[HSE06 hybrid DFT] tetragonal CuGa3As2Se2 (space group P-4m2, tetragonal): calculated bandgap = 0.9 eV
[PBEsol+D3(BJ)] KAuSeS (space group Pmc21) (remark: doubtful: it includes the strain energy of another functional's geometry): mixing energy relative to KAuSe2 and KAuS2 in the P4/mbm structure = 3.310 meV per atom